* disordered RuO2 layer on Ru(0001), with 3.8 OH per nm² (a model of ruthenium's native oxide), carrying the product of O-H* + MoF6 → O-MoF5* + HF, reaction MoF5* + H2 → MoHF4* + HF, 1.57 nm² cell: rev-vdW-DF2//r2SCAN+rVV10 (remark: not checked against measurements; its electronic state is in doubt; one patch of a glass that a learned potential made; the precursor's own reaction is doubtful; the product isn't quite the equation's) reaction energy (from the separated reactants to the adsorbed products) 1.09 eV, reaction energy (from the separated reactants to the separated products) 1.13 eV
* a-HfO2 with an OH site density of 6.7 sites/nm², reaction [C6H6N]* + GaCl3 → Cl* + [C6H6N]GaCl2 at a full inhibitor layer of aniline (bound by aniline + OH* → C6H6N* + H2O; 4.2 per nm²), in-plane cell area 1.19 nm²: optB88-vdW//r2SCAN+rVV10 (remark: not checked against measurements; one patch of a glass that a learned potential made) reaction energy (from the separated reactants to the separated products) -0.03 eV
* amorphous WO3 with 4.1 OH per nm² (a model of tungsten's native oxide), carrying the product of Mo(PhEt)2 → Mo(PhEt)* + PhEt, reaction Mo(PhEt)* + H2 → MoH(PhEt)* + H* (with that H on an atom that held the fragment), in-plane cell area 1.46 nm²: optB88-vdW//r2SCAN+rVV10 (remark: not checked against measurements; one patch of a glass that a learned potential made; the path runs on past a lower product; the precursor's own reaction is doubtful) reaction energy (from the separated reactants to the adsorbed products) 0.12 eV
* clean distorted cubic-phase TaN(100), reaction MoO2Cl2 → MoO2Cl* + Cl* at a full inhibitor layer of bis(dimethylamino)dimethylsilane (bound by SiMe2(NMe2)2 → SiC4H12N* + C2H6N*; 1.3 per nm²), in-plane cell area 1.54 nm²: optB88-vdW//r2SCAN+rVV10 (remark: not checked against measurements; its electronic state is in doubt; the ideal slab's distortion is peculiar to this cell) reaction energy (from the separated reactants to the adsorbed products) -5.79 eV
* clean (111) surface of copper, reaction HfCl4 → HfCl3* + Cl* at a full inhibitor layer of p-toluidine (bound by toluidine → C7H8N* + ½ H2; 4.0 per nm²), in-plane cell area 1.48 nm²: optB88-vdW//r2SCAN+rVV10 (remark: not checked against measurements; the inhibitors move aside, over an unknown barrier) reaction energy (from the separated reactants to the adsorbed products) -0.19 eV
* amorphous Al2O3 with 7.2 F per nm², reaction Hf(NEtMe)4 → Hf(NEtMe)3* + NEtMe* (Hf(NEtMe)4 = tetrakis(ethylmethylamido)hafnium), 2.22 nm² cell: rev-vdW-DF2//r2SCAN+rVV10 (remark: not checked against measurements; one patch of a glass that a learned potential made; the slab has a lower form) reaction energy (from the separated reactants to the adsorbed products, with the surface annealed) -3.52 eV
* clean TiN(100) surface, reaction Ru(tmm)(CO)3 → Ru(tmm)(CO)2* + CO* (Ru(tmm)(CO)3 = tricarbonyl(trimethylenemethane)ruthenium) at a full inhibitor layer of pinacolborane (bound by HBpin → HBpin*; 2.2 per nm²), less one molecule per cell,, in-plane cell area 1.78 nm²: rev-vdW-DF2//r2SCAN+rVV10 (remark: not checked against measurements; its electronic state is in doubt; the inhibitors move aside, over an unknown barrier) reaction energy (from the separated reactants to the adsorbed products) -1.21 eV
* amorphous Si3N4 with 4.3 NH2 and 4.3 NH per nm², reaction [C8H17O3P]H* + Hf(NMe2)4 → [C8H17O3P]Hf(NMe2)3* + HNMe2 (Hf(NMe2)4 = tetrakis(dimethylamido)hafnium) at a full inhibitor layer of octylphosphonic acid (bound by OctPO3H2 + NH2* → PC8H18O3* + NH3; 4.3 per nm²), less one molecule per cell,, 1.16 nm² cell: r2SCAN+rVV10 (remark: not checked against measurements; its edge-sharing tetrahedra may be unusually reactive; one patch of a glass that a learned potential made; the reference layer relaxed to a lower form; the slab has a lower form) reaction energy (from the separated reactants to the adsorbed products) -0.53 eV, reaction energy (from the separated reactants to the separated products) 0.18 eV
* Si(100)-(2×1), with one H on each dimer atom, carrying the product of Si-H* + MoCp2H2 → Si-MoH2(C5H5)* + CpH, reaction MoH2(C5H5)* + H2 → MoH3* + CpH, in-plane cell area 1.18 nm²: r2SCAN+rVV10 (remark: not checked against measurements; the precursor's own reaction is doubtful) reaction energy (from the separated reactants to the adsorbed products) 0.21 eV, reaction energy (from the separated reactants to the separated products) 3.08 eV, desorption energy of the gaseous product 2.87 eV
* hydroxylated hexagonal La2O3(0001), with 10.0 OH per nm², reaction HfCl4 → HfCl3* + Cl* at a full inhibitor layer of aniline (bound by aniline + OH* → C6H6N* + H2O; 3.3 per nm²), less one molecule per cell,, 1.20 nm² cell: ωB97M-V//r2SCAN+rVV10 (remark: not checked against measurements; other bonds change too; the inhibitors move aside, over an unknown barrier; the slab has a lower form; the surface has many forms, and lower ones may exist) reaction energy (from the separated reactants to the adsorbed products) -2.59 eV
* Si0.5Ge0.5(100)-(2×1), with one H on each dimer atom, reaction Ru(dmbd)(CO)3 → Ru(dmbd)(CO)2* + CO (Ru(dmbd)(CO)3 = tricarbonyl(2,3-dimethylbutadiene)ruthenium), 1.22 nm² cell: rev-vdW-DF2//r2SCAN+rVV10 (remark: not checked against measurements; one random arrangement of the alloy) reaction energy (from the separated reactants to the adsorbed products) 0.35 eV, reaction energy (from the separated reactants to the separated products) 0.48 eV, desorption energy of the gaseous product 0.13 eV
* clean (0001) surface of cobalt, reaction HfCl4 → HfCl3* + Cl* at a full inhibitor layer of trimethoxy(propyl)silane (bound by Si(nPr)(OMe)3 → SiC6H15O3* + ½ H2; 1.4 per nm²), less one molecule per cell,, in-plane cell area 1.47 nm²: r2SCAN+rVV10 (remark: not checked against measurements) reaction energy (from the separated reactants to the adsorbed products) -2.32 eV